{"compound": "gas-phase dissociative ionization e⁻ + PH2(NHtBu) → PH(NHtBu)⁺ + H + 2 e⁻", "method": "r2SCAN-D4//ωB97X-D3(BJ)", "remark": "not checked against measurements", "0 K thermochemical limit for the reaction [eV]": 9.76}
{"compound": "Al₇BN₈", "space_group": "Cm, monoclinic", "system": "beryllium-for-boron substitution (BeB), atomically ordered alloy", "method": "HSE06", "remark": "not checked against measurements", "zero-phonon transition energy for electron capture by the q = 0 defect [eV]": 4.29, "reorganization energy for electron capture by the q = 0 defect [eV]": 1.14, "mean phonon energy of the q → q − 1 electron-capture transition with q = 0 [meV]": 70, "lower limit of the Huang-Rhys parameter for electron capture at q = 0": 16.2, "classical electron capture barrier for charge state 0 [eV]": 2.19, "peak emission energy Eem for electron capture at charge 0 (if radiative) [eV]": 3.15}
{"compound": "C₂H₄ on the (110) surface of molybdenum", "method": "RPBE//rev-vdW-DF2", "remark": "the same calculation in rev-vdW-DF2 missed its lab check on binding energies", "G_ads (harmonic), 10 Pa, 200 °C [eV]": 0.24, "G_ads (harmonic), 10 Pa, 300 °C [eV]": 0.50, "G_ads (harmonic), 10 Pa, 400 °C [eV]": 0.75}
{"compound": "bixbyite scandia", "system": "hydrogen in an interstitial position (Hᵢ), best-case growth conditions for incorporation, μ_H = -0.71 eV with the elemental standard state as zero", "method": "r2SCAN with HSE06 band edges", "remark": "a lower state may be missing; not checked against measurements", "ΔEf(q = +1) with the Fermi energy at the VBM [eV]": -1.90, "ΔEf(q = -1) with the Fermi energy at the VBM [eV]": 5.35, "formation energy (EF = Eg/2) [eV]": 0.95}
{"compound": "HfO₂ (polar orthorhombic Pca2₁) doped with Be on 6.25% of the cation sublattice and charge-balanced by vacancies on 3.12% of O sites", "system": "fully relaxed, single Hf₃₀Be₂O₆₂ SQS", "method": "LDA", "remark": "not checked against measurements", "computed band-gap energy (counting any defect levels) [eV]": 4.02}
{"compound": "the reaction Ru(Me-amd)2* + O* → Ru(CH3NC(CH3)NCH2)(Me-amd)* + OH* on Ru(0001)", "system": "Me-amd: N,N'-dimethylacetamidinate", "method": "rev-vdW-DF2", "remark": "this method missed its lab check", "reaction barrier referenced to the separately adsorbed reactants [eV]": 1.48}
{"compound": "NbOsTe₄", "space_group": "Pmn2₁, orthorhombic", "system": "r2SCAN-relaxed structure, a < b < c", "method": "r²SCAN", "remark": "without dispersion, so weakly bound layers or chains may lie too far apart", "Fermi velocity averaged over the Fermi surface [×10⁵ m/s]": 2.89}
{"compound": "Al(CH3)2Cp adsorbed on Al-terminated θ-CuAl2(001)", "method": "detailed balance with unit sticking on r2SCAN+rVV10//rev-vdW-DF2", "remark": "the same calculation in rev-vdW-DF2 missed its lab check on binding energies", "lg(k_des/s⁻¹) at T = 200 °C": 7.0, "lg(k_des/s⁻¹) at T = 300 °C": 9.2, "lg(k_des/s⁻¹) at T = 400 °C": 10.7}
{"compound": "aqueous Si(OH)₃-OSiH₃ + HF₂⁻ reaction (Si–O cleavage, SiO₂ cluster model)", "system": "with 2 extra explicit water molecules and 1 M etchant, via an associative route", "method": "ωB97M-V/SMD//B3LYP-D4", "remark": "this method missed its lab check", "ΔGPC relative to isolated reactants (T = 25 °C) [kJ mol⁻¹]": 5.3}
{"compound": "amorphous Al₂O₃ with 7.2 OH/nm²", "system": "reaction C4H12NOSi* + H2O → C4H13NOSi + OH* at a full inhibitor layer of bis(dimethylamino)dimethylsilane (bound by SiMe2(NMe2)2 + H* → SiC4H12N* + C2H7N; 1.8 per nm²), surface cell area 1.11 nm²", "method": "ωB97M-V//r2SCAN+rVV10", "remark": "r2SCAN+rVV10 missed its lab check on layers' densities and losses; one patch of a glass that a learned potential made; the slab has a lower form", "surface reaction barrier starting from the adsorbed state [eV]": 1.27, "ETS relative to the separated reactants [eV]": 0.41, "reaction energy to the adsorbed products, relative to the separated reactants [eV]": 0.29, "overall reaction energy, separated reactants to separated products [eV]": 1.06, "product desorption energy [eV]": 0.77}
{"compound": "β-Si3N4", "space_group": "P63/m", "system": "interstitial H, net spin 1 μB at charge 0 and 0 μB at charge -1, in a metastable form at charge -1", "method": "HSE06 + one-dimensional multiphonon theory", "remark": "one charge is never the lowest (negative U); one vibration describes it poorly; from an extrapolated curve; other routes probably dominate; near or past the s-wave limit, so it only shows fast capture; depends on where the coupling is taken; such values missed their lab check badly, and real capture can be far faster", "hole capture cross-section σp at 300 K via direct multiphonon emission, defect charge q = -1 before capture [cm²]": 6.8e-15, "hole capture cross-section σp at 150 K via direct multiphonon emission, defect charge q = -1 before capture [cm²]": 1.3e-14, "hole capture cross-section σp at 450 K via direct multiphonon emission, defect charge q = -1 before capture [cm²]": 5.2e-15, "Cp (300 K, direct multiphonon capture, defect charge q = -1 before capture) [cm³/s]": 7.8e-08, "apparent activation energy Eσ for hole capture at charge -1, from the cross-section near 300 K [eV]": -0.02}
{"compound": "bare (001) face of TiSi₂ in the C54 structure (Strukturbericht notation)", "system": "reaction MoO2Cl2 → MoOCl2* + O* at a full inhibitor layer of butanal (bound by butanal → C4H7O* + H*; 3.8 per nm²), 10 Pa gas pressure, 1.57 nm² cell", "method": "transition-state theory on r2SCAN+rVV10", "remark": "not checked against measurements; other bonds change too; the inhibitors move aside, over an unknown barrier; the product can fall back, so it assumes a further step that takes 1 s; the slab has a lower form; with estimated vibrations", "log10 of the net rate per site in s⁻¹ at 250 °C, for this reaction in the absence of competing ones": 4.2, "log10 of the net rate per site in s⁻¹ at 400 °C, for this reaction in the absence of competing ones": 4.1, "log10 of the net rate per site in s⁻¹ at 550 °C, for this reaction in the absence of competing ones": 1.3}